formula  case  method  remark  result
bare Ru(0001) slab  HfCl4 adsorbed on a full inhibitor layer of acetone (bound by acetone → C3H5O* + ½ H2; 4.4 per nm²), 1.57 nm² supercell  r2SCAN+rVV10  not checked against measurements; it binds more strongly between the inhibitors; the inhibitors move aside, over an unknown barrier  molecular adsorption energy (negative if bound) -0.70 eV
native oxide of molybdenum, modeled as amorphous MoO<sub>3</sub> with 4.1 OH per nm²  reaction O-[C4H12NSi]* + Ru(EtCp)2 → O-Ru(EtCp)* + [C4H12NSi]EtCp (Ru(EtCp)2 = bis(ethylcyclopentadienyl)ruthenium) at a full inhibitor layer of bis(dimethylamino)dimethylsilane (bound by SiMe2(NMe2)2 + H* → SiC4H12N* + C2H7N; 2.0 per nm²), 1.46 nm² supercell  HSE06-D3(BJ)//r2SCAN+rVV10  not checked against measurements; one patch of a glass that a learned potential made  reaction energy (from the separated reactants to the separated products) 3.18 eV
amorphous HfO2 with 6.7 OH per nm²  reaction O-H* + InCp → O-In* + CpH (InCp = (cyclopentadienyl)indium) at a full inhibitor layer of (dimethylamino)trimethylsilane (bound by SiMe3(NMe2) + H* → SiC3H9* + C2H7N; 2.5 per nm²), less one molecule per cell,, 1.19 nm² cell  optB88-vdW//r2SCAN+rVV10  not checked against measurements; one patch of a glass that a learned potential made  transition-state energy (relative to the separated reactants) -0.12 eV; activation barrier (from the adsorbed state) 0.75 eV; shift of the transition-state energy by the inhibitor (inhibited less uninhibited surface, each at its best site) 0.02 eV; reaction energy (from the separated reactants to the adsorbed products) -0.79 eV; reaction energy (from the separated reactants to the separated products) -0.22 eV
amorphous SiO2 with 4.1 OH per nm²  reaction O-[C3H9Si]* + Ni(dmap)2 → O-Ni(dmap)* + [C3H9Si]dmap (Ni(dmap)2 = bis(1-dimethylamino-2-propoxo)nickel) at a full inhibitor layer of (dimethylamino)trimethylsilane (bound by SiMe3(NMe2) + H* → SiC3H9* + C2H7N; 2.8 per nm²), 1.45 nm² cell, gas at 10 Pa  transition-state theory on optB88-vdW//r2SCAN+rVV10  not checked against measurements; a higher saddle may lie on the way; crowded by its periodic images; one patch of a glass that a learned potential made; the slab has a lower form; with estimated vibrations  Arrhenius activation energy of the reaction from the adsorbed state (250 °C) 2.72 eV; log10 of the rate constant of the reaction from the adsorbed state in s⁻¹ (250 °C) -16.4
bare W(110)  reaction Hf(NMe2)4 → C8H23HfN4* + H* (by C-H scission; Hf(NMe2)4 = tetrakis(dimethylamido)hafnium) at a full inhibitor layer of (3-aminopropyl)triethoxysilane (bound by APTES → SiC7H18NO2* + C2H5O*; 1.3 per nm²), less one molecule per cell,, 1.48 nm² cell, gas at 10 Pa  transition-state theory on rev-vdW-DF2//r2SCAN+rVV10  not checked against measurements; an unconfirmed saddle; with estimated vibrations  log10 of the net rate per site in s⁻¹, ignoring competing reactions (150 °C) 4.1; log10 of the net rate per site in s⁻¹, ignoring competing reactions (250 °C) 4.1; log10 of the net rate per site in s⁻¹, ignoring competing reactions (350 °C) 4.0
bare cubic TaN(100), distorted  reaction C2H3O2* → C2H3O* + O* at a full inhibitor layer of acetic acid (bound by AcOH → C2H3O2* + ½ H2; 5.2 per nm²), 1.54 nm² cell  optB88-vdW//r2SCAN+rVV10  r2SCAN+rVV10 missed its lab check on layers' densities and losses; the ideal slab's distortion is peculiar to this cell; the products may lie far above their lowest places  reaction energy (to the adsorbed products) 1.58 eV
non-crystalline Si<sub>3</sub>N<sub>4</sub> with 4.3 surface NH<sub>2</sub> and 4.3 surface NH per square nanometer  H2O adsorbed on a full inhibitor layer of butyltrihydroxysilane (bound by Si(nBu)(OH)3 + NH2* → SiC4H11O3* + NH3; 3.4 per nm²), 1.16 nm² supercell  optB88-vdW//r2SCAN+rVV10  r2SCAN+rVV10 missed its lab check on layers' densities and losses; one patch of a glass that a learned potential made; the slab has a lower form  molecular adsorption energy (negative if bound) -0.55 eV
bare Rh(111) slab  reaction Hf(NMe2)4 → C8H23HfN4* + H* (by C-H scission; Hf(NMe2)4 = tetrakis(dimethylamido)hafnium) at a full inhibitor layer of butanethiol (bound by BuSH → C4H9S* + ½ H2; 7.0 per nm²), less one molecule per cell,, 0.99 nm² supercell  r2SCAN+rVV10  not checked against measurements; a surface atom is drawn up, over an unknown barrier; from a constrained structure, not a true saddle; r2SCAN+rVV10's magnetism here may be an artefact; the reference layer relaxed to a lower form  transition-state energy (relative to the separated reactants) 3.55 eV; activation barrier (from the adsorbed state) 4.19 eV; shift of the transition-state energy by the inhibitor (inhibited less uninhibited surface, each at its best site) 7.18 eV
bare Ir(111) slab  reaction HfCp(NMe2)3 → Hf(C5H5)(NMe2)2* + NMe2* (HfCp(NMe2)3 = (cyclopentadienyl)tris(dimethylamido)hafnium), supercell area 1.02 nm², p<sub>gas</sub> = 10 Pa  transition-state theory on r2SCAN+rVV10  this method missed its lab check on sticking probabilities; a higher saddle may lie on the way; crowded by its periodic images; no saddle was found; the adsorbed molecule has a nearly broken bond; the path is probably at a poor site; the product can fall back, so it assumes a further step that takes 1 s  log10 of the net rate per site in s⁻¹, ignoring competing reactions (150 °C) -5.1; log10 of the net rate per site in s⁻¹, ignoring competing reactions (250 °C) -4.4; log10 of the net rate per site in s⁻¹, ignoring competing reactions (350 °C) -3.9; log10 of the net rate per site in s⁻¹, ignoring competing reactions (450 °C) -3.6
bare Cu(111) slab  reaction [C6H6N]* + Hf(MeCp)2Me2 → Me* + [C6H6N]Hf(MeCp)2Me (Hf(MeCp)2Me2 = dimethylbis(methylcyclopentadienyl)hafnium) at a full inhibitor layer of aniline (bound by aniline → C6H6N* + ½ H2; 5.4 per nm²), 1.48 nm² supercell  r2SCAN+rVV10  not checked against measurements; a surface atom is drawn up, over an unknown barrier; an inhibitor lifts off the surface, over an unknown barrier; an unconfirmed saddle  transition-state energy (relative to the separated reactants) 1.68 eV; activation barrier (from the adsorbed state) 2.20 eV
clean (100)-oriented TiN surface  Mo(CO)6 adsorbed on a full inhibitor layer of trimethoxy(phenyl)silane (bound by SiPh(OMe)3 → SiC8H11O2* + CH3O*; 1.1 per nm²), less one molecule per cell,, 1.78 nm² supercell  transition-state theory on optB88-vdW//r2SCAN+rVV10  not checked against measurements; its electronic state is in doubt; with estimated vibrations  Arrhenius activation energy of molecular desorption (250 °C) 1.75 eV; log10 of the rate constant of molecular desorption in s⁻¹ (150 °C) -1.9; log10 of the rate constant of molecular desorption in s⁻¹ (250 °C) 2.1; log10 of the rate constant of molecular desorption in s⁻¹ (350 °C) 4.8
hydroxylated monoclinic ZrO2(-111), with 4.5 bridging OH per nm²  reaction Ru(acac)2(CO)2 → Ru(acac)(CO)2* + acac* (Ru(acac)2(CO)2 = bis(acetylacetonato)dicarbonylruthenium), 1.33 nm² cell  rev-vdW-DF2//r2SCAN+rVV10  r2SCAN+rVV10 missed its lab check on barriers; a higher saddle may lie on the way  transition-state energy (relative to the separated reactants) -0.29 eV